{"formula": "orthorhombic Al4Ga3CuBa2", "sg": "C222", "case": "point defect Si_{Ga} (5-fold site), 1 out of 9", "xc": "DFT (PBEsol)", "density of states within about 0.4 eV of the Fermi level [states/eV per atom]": 0.359}
{"formula": "tetragonal ZnY4Se3", "sg": "I4/mmm", "case": "point defect Cl_{Se} (site 1 of 2), 1 out of 12", "xc": "hybrid DFT (HSE06)", "density of states within about 0.4 eV of the Fermi level [states/eV per atom]": 0.341}
{"formula": "Pd2Au2Cu", "sg": "C2/m", "case": "(110) surface, 10.6 Å film", "xc": "DFT (r2SCAN)", "density of states within about 0.2 eV of the Fermi level [states/eV per atom]": 0.487}
{"formula": "orthorhombic strontium carbonate(110) slab", "sg": "Ama2", "case": "slab thickness = 5.4 Å", "xc": "HISS", "theoretical band gap [eV]": 5.9}
{"formula": "orthorhombic PdPt2Ge", "sg": "Fmmm", "case": "neutral point defect V_{Pt} (13-fold site), supercell size: 32 atoms", "xc": "DFT (r2SCAN)", "density of states within about 0.4 eV of the Fermi level [states/eV per atom]": 0.359}
{"formula": "rhombohedral AlFeRuMn", "sg": "R3m", "xc": "DFT (PBEsol)", "lattice constant a [Å]": 4.079, "lattice constant c [Å]": 9.967}
{"formula": "monoclinic HfSSe", "sg": "C2/m", "case": "2D form, 5 ML", "xc": "PET-MAD-S 1.6+D3(BJ) (machine-learned potential)", "cleavage energy [J/m2]": 0.4}
{"formula": "tetragonal SnCa4P", "sg": "P4/mmm", "xc": "mBEEF", "density of states within about 0.2 eV of the Fermi level [states/eV per atom]": 0.387}
{"formula": "CrMoPt6", "sg": "P-6m2", "xc": "DFT (r2SCAN)", "bulk modulus [GPa]": 259}
{"formula": "orthorhombic Ag5Au6Ge", "sg": "Immm", "xc": "N12", "density of states within about 0.4 eV of the Fermi level [states/eV per atom]": 0.302}
{"formula": "monoclinic Bi2Ba6K3SbO3", "sg": "C2/m", "xc": "SevenNet-l3i5 (machine-learned potential)", "shear modulus (Hill average) [GPa]": 15.90, "Young's modulus (Hill average) [GPa]": 41.56, "highest zone-centre vibration of the computed cell [cm⁻¹]": 241.3, "energy of mixing from KBa2BiO and KBa2SbO in the P4/mmm structure [meV/atom]": 0.184, "Poisson's ratio (Hill average)": 0.307, "longitudinal speed of sound in a polycrystal [km/s]": 3.287}
{"formula": "monoclinic Ni2Pt2W(100) slab", "sg": "C2/m", "case": "slab thickness = 9.0 Å", "xc": "DFT (r2SCAN)", "mean distance to the nearest neighbour [Å]": 2.551, "distance between the film's outermost nuclei [Å]": 8.218, "shortest distance between two atoms [Å]": 2.525}
{"formula": "Mg2Mo3O8", "sg": "P63mc", "case": "Cd substituting for Mo, 1 in 6", "xc": "WC", "remark": "doubtful: it includes the strain energy of another functional's geometry", "substitution energy [eV]": 3.6}
{"formula": "triclinic InKIBr2", "sg": "P1", "xc": "DFT-LDA", "remark": "doubtful", "mean electron mass [m_e]": 0.46}
{"formula": "monoclinic Nb2Ti3ZrSc2C8", "sg": "C2/m", "xc": "hybrid DFT (HSE06)", "energy of formation [eV/atom]": -0.8}
{"formula": "rhombohedral Cu4Ag2Ni(11-20) slab", "sg": "R3m", "case": "slab thickness = 6.6 Å", "xc": "WC", "density of states within about 0.2 eV of the Fermi level [states/eV per atom]": 0.501, "spin polarisation near the Fermi level [%]": -28.28, "largest spin moment on one atom [μB]": 0.505}
{"formula": "orthorhombic CuYS2(100) slab", "sg": "Pnma", "case": "slab thickness = 6.6 Å", "xc": "DFT (PBEsol)", "ionization energy [eV]": 5.5}
{"formula": "tetragonal MnZnAsO", "sg": "P4/nmm", "xc": "WC", "largest spin moment on one atom [μB]": 3.895}
{"formula": "tetragonal copper aluminate", "sg": "I4_1/amd", "case": "point defect Be_{Al}, 1 out of 8", "xc": "DFT (PBEsol)", "substitution energy [eV]": 3.4}
{"formula": "rhombohedral AlB3N4(11-20) slab", "sg": "R3m", "case": "slab thickness = 4.0 Å", "xc": "hybrid DFT (HSE06)", "electron affinity [eV]": 4.0}
{"formula": "NiV2S4", "sg": "C2/m", "case": "(010) surface, 4.8 Å film", "xc": "hybrid DFT (HSE06)", "remark": "doubtful: it includes the strain energy of another functional's geometry", "surface energy [J/m2]": 0.6}
{"formula": "orthorhombic Na2RbCsSeS", "sg": "Imm2", "xc": "hybrid DFT (HSE06)", "energy of mixing from CsRbNa2S2 and CsRbNa2Se2 in the P4mm structure [meV/atom]": 3.677}
{"formula": "BaIr", "sg": "P63/mmc", "xc": "PET-OMat-S (machine-learned potential)", "volume [Å³/atom]": 31}
{"formula": "TiCuNi4", "sg": "R3m", "xc": "EAM (force field)", "volume [Å³/atom]": 12}